## (001)Si/SiO₂ structure at 1.5% equibiaxial compressive strain, Si dangling bond (backed by three Si, a centre of the Pb family) (charge 0; spin moment 1 μB; 0.9 Å into the Si from the interface; nearest its centre are Si at 0.0 Å, Si at 2.3 Å and Si at 2.3 Å) in a stack
PBEsol on HSE06 geometries results
remark: atoms' shifts narrowly missed their lab check; one small model of the interface
change in initial-state Si 2p binding energy caused by the defect at one atom 4.0 Å from its centre: -0.02 eV
change in O 1s binding energy on introducing the defect (initial-state model, 2-atom average at 4.1 Å from the defect centre): -0.01 eV